DFT results

With r²SCAN, we obtain for orthorhombic AlHg2KS4(001) in I222, no. 23 (12.7 Å film) a conduction band minimum below the vacuum level of 4.05 eV. Calculations on wolframite-type NbGaO4(010) (11.1 Å film) with HSE yield a conduction band minimum below the vacuum level of 4.08 eV.